DFT results

We ran MACE-MPA-0 (machine-learned potential) on Mg4Bi6O13 (space group Amm2) and found that its lowest optical phonon at the zone centre (negative if imaginary) is 31.77 cm⁻¹. We ran r2SCAN meta-GGA on HfZrMoN3 (space group P6_3mc) and found that its lattice constant a is 3.050 Å, its lattice constant c is 16.64 Å, its density is 10.10 g/cm³ and its mean distance to the nearest neighbour is 2.205 Å. When LaSi2NbO8 (space group I-4m2) is calculated with sX-LDA, the theoretical smallest direct gap is 3.736 eV. When LiLaOS (space group P4/nmm) is calculated with HSEsol, the theoretical band gap is 4.07 eV. When Li3Au3H4F2 (space group Cm) is calculated with DFT (PBEsol) (remark: doubtful: the cell and its end members may not have kept one structure), the energy of mixing from LiAuH2 and LiAuF2 in the R-3m structure is -50.00 meV/atom. We ran DFT-LDA on HfIrPtAu (space group Pmmm) and found that its density of states within about 0.2 eV of the Fermi level is 0.104 states/eV per atom. When CrNi4 (space group I4/m) is calculated with HSE12s, the volume is 10.4 Å³ per atom. We ran r2SCAN meta-GGA on Ra2AsI (space group R-3m) (under uniaxial strain of -2% in the [11-20] direction) and found that its volume is 45.8 Å³ per atom. When Ag3NbS2Te2 (space group C2) is calculated with HSE06 hybrid DFT (remark: doubtful), the mean electron effective mass is 0.59 electron masses. We ran PET-OMAD-S (machine-learned potential) on Al3N2P (space group I-4m2) and found that its lowest optical phonon at the zone centre (negative if imaginary) is 179.0 cm⁻¹. When ZrHf2S2Se4 (space group P3m1) is calculated with optB86b-vdW, the theoretical band gap is 0.27 eV. When TiWS2Se2 (space group P-3m1) (under 6 GPa) is calculated with r2SCAN+D3(BJ)+SOC, the volume is 17.7 Å³ per atom.